Simulation summary

When a configurationally random alloy of VAl0.75Pt2.25 in I4/mmm, No. 139 is calculated with r2SCAN meta-GGA, the mixing energy is -190.4 meV/atom, the interaction parameter is -1.354 eV per shared site, the net spin moment is 0.00 μB/atom, the density is 14.35 g/cm³ and the volume above Vegard's law is 0.6 %.
When SrRuB in P4/nmm, No. 129 is calculated with r2SCAN+rVV10, the energy of formation is -0.31 eV/atom.
We ran r2SCAN meta-GGA on RuSi2(110) surface in Cmce, No. 64 (top layer Si, then Si and Si, from the bulk band edges) and found that its ionization energy is 4.67 eV.
When the (101) facet of PbCrO(BO3) in Pnma, No. 62 (top layer B, then Pb, from the bulk band edges) is calculated with r2SCAN+U, the electron affinity is 2.66 eV.
When Li on Mg's site in Mg6SnO8 in Fm-3m is calculated with r2SCAN with HSE06 band edges (remark: further charges may be stable; The perfect crystal gains by a distortion that a defect or a carrier set off in another calculation, so it is probably unstable at 0 K, and these numbers are for the undistorted form), the transition level above valence band (0/-1) is 1.33 eV and the transition level below conduction band (0/-1) is 4.24 eV.
We ran r2SCAN meta-GGA on Ba2Ca3Mg2(001) surface in Cmmm, No. 65 (top layer CaMg2, then Ba2Ca2) and found that its work function is 3.13 eV.
When KMnF4·H2O(10-1) surface in C2/c, No. 15 (top layer H, then HO) is calculated with r2SCAN+U, the moment within spheres of topmost atoms (Mn) is 3.23 μB.
When O_F in strontium hexafluorozirconate (SrZrF6) in Cmme, No. 67 (8m site at (0, 0.08, 0.15)) is calculated with r2SCAN with HSE06 band edges, the emission width at 300 K (electron capture at charge 0) is 0.87 eV.
When wolframite-type manganese molybdate(110) surface (top layer 2 O, then MnMo) is calculated with r2SCAN+U, the filled surface states above valence top is 0.64 eV and the tensile surface stress averaged over directions is -0.5 N/m.
We ran r2SCAN with HSE06 band edges on V_O in SrNb4O11 in P6_322, No. 182 (on the 12i (0.06, 0.44, 0.65) site) (remark: further charges may be stable) and found that its zero phonon line (hole capture at charge +1) is 3.86 eV, its relaxation energy (hole capture at charge +1) is 0.68 eV, its mean phonon energy (hole capture at charge +1) is 83 meV, its lower bound on the Huang Rhys factor (hole capture at charge +1) is 8.2, its classical barrier to nonradiative capture (hole capture at charge +1) is 3.75 eV and its emission peak if radiative (hole capture at charge +1) is 3.18 eV.
We ran r2SCAN with HSE06 band edges on O_i in lithium ditungstate (Li2W2O7) in P-1, No. 2 and found that its zero phonon line (hole capture at charge -2) is 2.77 eV, its relaxation energy (hole capture at charge -2) is 1.34 eV, its mean phonon energy (hole capture at charge -2) is 43 meV, its lower bound on the Huang Rhys factor (hole capture at charge -2) is 31.1, its classical barrier to nonradiative capture (hole capture at charge -2) is 0.38 eV and its emission peak if radiative (hole capture at charge -2) is 1.43 eV.
When interstitial Si diffusion in aluminum arsenide (AlAs) (zinc-blende, charge state 0) is calculated with HSE06 hybrid DFT (remark: At the highest saddle the closed shell isn't the lowest electronic state; If the spin changes on the way, to 2 unpaired electrons, the barrier in r2SCAN could be as low as 0.52 eV), the migration barrier (in all three dimensions) is 0.68 eV.
We ran r2SCAN+rVV10 with HSE06 band edges on Mg_i in rhombohedral germanium telluride (in the growth limit that most favours this defect) (remark: further charges may be stable) and found that its formation energy with Fermi level in mid gap is 2.48 eV.
When the (0001) facet of cesium lead carbonate fluoride (CsPb(CO3)F) in P-6m2, No. 187 (top layer PbCO3, then CsF, from the bulk band edges) is calculated with HSE06 hybrid DFT, the electron affinity is 1.95 eV.
We ran r2SCAN+rVV10 on BaCaPd in Pmma, No. 51 and found that its energy of formation is -0.41 eV/atom.
When V_Ga^× in ZrPtGa in P-62c, No. 190 (in the gallium-rich limit) is calculated with r2SCAN meta-GGA (remark: ends as Pt on Ga's site beside a vacancy of Pt), the defect formation energy is 2.55 eV.